Calculated properties

Q: What does transition-state theory on ωB97M-V//r2SCAN+rVV10 with a CCSD(T) cluster correction give for the reaction O-H* + SiCl4 → O-SiCl3* + HCl (first ligand exchange) on Ge(100)-(2×1) with one OH and one H per dimer, all OH on the same side of the dimer row (1.28 nm² surface cell) (remark: r2SCAN+rVV10 missed its lab check on barriers; this method's largest rise lies between other states)?
A: The log₁₀ of the rate of crossing the barrier from the gas, per free site, in s⁻¹, at p = 1 Torr and T = 100 °C is 2.5, the log₁₀ of the rate of crossing the barrier from the gas, per free site, in s⁻¹, at p = 1 Torr and T = 200 °C is 2.2, the log₁₀ of the rate of crossing the barrier from the gas, per free site, in s⁻¹, at p = 1 Torr and T = 300 °C is 2.0, the log₁₀ of the rate of crossing the barrier from the gas, per free site, in s⁻¹, at p = 1 Torr and T = 400 °C is 1.9, the base-10 logarithm of the rate constant (s⁻¹) at 100 °C, with the adsorbed state as the initial state is 9.3 and the base-10 logarithm of the rate constant (s⁻¹) at 200 °C, with the adsorbed state as the initial state is 10.2.

Q: What does transition-state theory on HSE06-D3(BJ)//r2SCAN+rVV10 give for the reaction SiHCl3(g) → SiCl3* + H* (dissociative adsorption) at facing atoms of two dimer rows (bare Si and bare Si) on (2×1) Si(001) at zero adsorbate coverage (2.36 nm² supercell) (remark: r2SCAN+rVV10 missed its lab check on barriers; a bare dimer is flat rather than buckled in some state; a spin crossing wasn't calculated)?
A: The base-10 logarithm of the forward reaction rate (s⁻¹ per vacant site) for the gaseous reactant at 1 Torr and 400 °C is -0.8, the base-10 logarithm of the forward reaction rate (s⁻¹ per vacant site) for the gaseous reactant at 1 Torr and 600 °C is -0.1, the base-10 logarithm of the forward reaction rate (s⁻¹ per vacant site) for the gaseous reactant at 1 Torr and 800 °C is 0.4, the base-10 logarithm of the forward reaction rate (s⁻¹ per vacant site) for the gaseous reactant at 1 Torr and 1000 °C is 0.8, the log_10 k(400 °C) for barrier crossing by the adsorbed reactant (k in s⁻¹) is 6.0 and the log_10 k(600 °C) for barrier crossing by the adsorbed reactant (k in s⁻¹) is 7.5.

Q: What does transition-state theory on r2SCAN+rVV10 give for the reaction Mg-O-H* + GaMe3 → Mg-O-GaMe2* + CH4 (next cycle's ligand exchange; following O-H* + MgCp2 → O-Mg(C5H5)* + CpH and then O-Mg(C5H5)* + H2O → O-Mg(OH)* + CpH; the grafted Mg is bonded to two O and one OH of the surface) on α-cristobalite SiO2(101) with 4.9 single silanols per nm² (1.63 nm² cell) (remark: this method missed its lab check on barriers; a higher saddle may lie on the way; the starting surface has a lower form)?
A: The base-10 logarithm of the forward reaction rate (s⁻¹ per vacant site) for the gaseous reactant at 1 Torr and 300 °C is 0.2, the base-10 logarithm of the forward reaction rate (s⁻¹ per vacant site) for the gaseous reactant at 1 Torr and 400 °C is 0.2, the log_10 k(100 °C) for barrier crossing by the adsorbed reactant (k in s⁻¹) is -4.0, the log_10 k(200 °C) for barrier crossing by the adsorbed reactant (k in s⁻¹) is -0.5, the log_10 k(300 °C) for barrier crossing by the adsorbed reactant (k in s⁻¹) is 1.8 and the log_10 k(400 °C) for barrier crossing by the adsorbed reactant (k in s⁻¹) is 3.4.